First-principles data

| Crystal | Case | Functional | Remark | Isotropic hyperfine interaction constant of the ¹⁷O nucleus [MHz] | Principal value of A(¹⁷O) with the smallest magnitude [MHz] | Principal ¹⁷O hyperfine coupling constant of intermediate magnitude [MHz] | Principal ¹⁷O hyperfine coupling constant of largest magnitude [MHz] |
|---|---|---|---|---|---|---|---|
| glassy Ga2O3 | O atom (neighbours Ga at 1.88 Å (which has 5 O), Ga at 1.91 Å (3 O), Ga at 2.02 Å (5 O); 2.14 Å from the defect) at an O vacancy (charge +1; the missing O was bonded to 3 Ga; nearest metals Ga at 1.7 Å, Ga at 2.1 Å, Ga at 2.4 Å, Ga at 2.6 Å and Ga at 3.3 Å) | HSE06 on r2SCAN geometries | not checked against measurements; a learned potential made the glass; this form is never the stable one in HSE06 | -51.8 | -38.7 | -39.2 | -77.6 |